Computed values

Compound; Case; Theory; Remark; Result
CH2CH adsorbed on Al-terminated Al3Ti(110); -; RPBE//rev-vdW-DF2; the same calculation in rev-vdW-DF2 missed its lab check; formation energy w.r.t. CH₄(g) + H₂(g) 2.92 eV
a-InGaZnO (In:Ga:Zn = 1:3:2) with one O atom replaced by F; at an O site originally bonded to Ga at 1.86 Å, Ga at 1.89 Å, In at 2.19 Å, Fermi level at the conduction band minimum, against ½F2 and ½O2; HSE06 (relaxed in HSE06); "a learned potential made the glass; not checked against measurements; one site in one model; includes a lasting rearrangement of the glass"; E_form, charge state -1 0.25 eV
SiCl₂F adsorbed on the Co/Si termination of CoSi(100); -; r²SCAN+rVV10//rev-vdW-DF2; "the same calculation in rev-vdW-DF2 missed its lab check; the slab's lower magnetic state isn't used"; energy of formation from HF(g), SiH₄(g), HCl(g) and H₂(g) -4.44 eV
Co(0001) with adsorbed CH₃NC(CH₃)NCH; -; r²SCAN+rVV10//rev-vdW-DF2; the same calculation in rev-vdW-DF2 missed its lab check; formation energy relative to CH₄(g), NH₃(g) and H₂(g) 4.67 eV
F_i defect in amorphous In-Zn oxide, cation ratio In:Zn = 1:3; at a site where it rests at charge -1 as a fluoride ion, with F bonded to Zn at 1.96 Å, Zn at 2.31 Å, Fermi level at the conduction band minimum, against ½F2; HISS; "a learned potential made the glass; not checked against measurements; one site in one model"; E_form, charge state -1 -3.17 eV
H_O (one H on an O site) in amorphous In-Ga-Zn oxide with In:Ga:Zn = 4:1:1; mean over sites, Fermi level at the conduction band minimum, against ½O2 and ½H2; HSE06; "a learned potential made the glass; not checked against measurements; some of its traps are shallow in r2SCAN, and may ionise in a larger cell"; E_form, charge state -1 4.89 eV
RuO(Me-amd)/Ru(0001); Me-amd: N,N'-dimethylacetamidinate; optB88-vdW//rev-vdW-DF2; the same calculation in rev-vdW-DF2 missed its lab check; formation energy with Ru(s), CH₄(g), NH₃(g), H₂O(g) and H₂(g) as reference species 3.47 eV
CH₃CCHCCH₃ adsorbed on the Al/Rh termination of RhAl(110); -; r²SCAN+rVV10//rev-vdW-DF2; the same calculation in rev-vdW-DF2 missed its lab check; formation energy w.r.t. CH₄(g) + H₂(g) 5.22 eV
Ir(111) with adsorbed CHNHC; -; optB88-vdW//rev-vdW-DF2; the same calculation in rev-vdW-DF2 missed its lab check; formation energy relative to CH₄(g), NH₃(g) and H₂(g) 2.75 eV
a-InGaZnO (In:Ga:Zn = 2:1:1) with one O atom replaced by N; at an O site originally bonded to Ga at 1.87 Å, In at 2.05 Å, In at 2.14 Å, Fermi level at the conduction band minimum, against ½N2 and ½O2; r2SCAN; "a learned potential made the glass; not checked against measurements, and a related check on crystals missed; a single hole may be bound too weakly; one site in one model"; E_form, charge state 0 4.51 eV
Al(acac)(CH3) adsorbed on Ni(111); acac: acetylacetonate; optB88-vdW//rev-vdW-DF2; the same calculation in rev-vdW-DF2 missed its lab check; formation energy (reference phases: Al(s), CH₄(g), H₂O(g), H₂(g)) 2.04 eV
interstitial H in amorphous InGaZnO₄ (cooling rate of 3 × 10¹² K/s); mean over 5 sites with 2 In + 1 Zn around the hydroxyl's O, Fermi level at the conduction band minimum, against ½H2; HSE06; "a learned potential made the glass; not checked against measurements"; E_form, charge state +1 -0.59 eV